[RPBE ΔSCF on r2SCAN+rVV10 geometries] uncovered (0001) face of titanium, Ru atom (in O2Ru; bonded to 2 O, and to 2 Ti of the surface) of reacted RuO4 (split into ORu (on Ti) and 3 × O (on Ti)), adsorption density 0.84 nm⁻² (remark: not checked against measurements; other products may be lower; less sure for a transition metal in a compound): work-function-corrected Ru 3d5/2 binding energy shift vs. Ru with 4 bonded O neighbours in RuO4 vapour (Φ of the adsorbate-free surface added) = -11.50 eV
[RPBE ΔSCF on r2SCAN+rVV10 geometries] uncovered (111) face of palladium, Ru atom (bonded to 4 O) of intact adsorbed RuO4, adsorption density 0.95 nm⁻² (remark: not checked against measurements; less sure for a transition metal in a compound): work-function-corrected Ru 3d5/2 binding energy shift vs. Ru with 4 bonded O neighbours in RuO4 vapour (Φ of the adsorbate-free surface added) = -7.00 eV
[RPBE ΔSCF on r2SCAN+rVV10 geometries] bare Al(111), Ru atom (in O3Ru; bonded to 3 O, and to Al of the surface) of reacted RuO4 (split into O3Ru (on Al) and O (on Al)), coverage 0.91 per nm² (remark: not checked against measurements; other products may be lower; less sure for a transition metal in a compound): work-function-corrected Ru 3d5/2 binding energy shift vs. Ru with 4 bonded O neighbours in RuO4 vapour (Φ of the adsorbate-free surface added) = -10.52 eV
[RPBE ΔSCF on r2SCAN+rVV10 geometries] bare RuAl (110) substrate, surface Ru atom (bonded to 6 Al and 4 Ru, and to 3 C of the adsorbate; 0.4 Å above the adsorbate-free surface's top heavy atom) beside intact adsorbed (2,4-dimethylpentadienyl)(ethylcyclopentadienyl)ruthenium, adsorption density 1.00 nm⁻² (remark: its lab check passed, but had no case like this; partly dissociated, with a bond stretched by over 18%): Ru 3d5/2 core-level shift with respect to the substrate line = 0.72 eV
[HSE06 ΔSCF on r2SCAN+rVV10 geometries] hydroxylated α-Al2O3(0001) slab carrying 15.3 bridging OH groups per square nanometer of surface, Ru atom (in a molecule with no bond to the surface; bonded to 10 C) of intact adsorbed (benzene)(1,3-cyclohexadiene)ruthenium, adsorption density 0.73 nm⁻² (remark: not checked against measurements; less sure for a transition metal in a compound): core-level Ru 3d5/2 binding-energy shift (relative to Ru bonded to 10 C in gaseous Ru(C6H6)(chd)) = -0.93 eV
[PBEsol ΔSCF on r2SCAN+rVV10 geometries] W(110), with half a layer of O in threefold hollows (2×1), Ru atom (in O2Ru; bonded to 2 O, and to 3 W of the surface) of reacted RuO4 (split into O2Ru (on W) and 2 × O (on W)), coverage 0.88 per nm² (remark: not checked against measurements; other products may be lower; less sure for a transition metal in a compound): work-function-corrected Ru 3d5/2 binding energy shift vs. Ru with 4 bonded O neighbours in RuO4 vapour (Φ of the adsorbate-free surface added) = -10.56 eV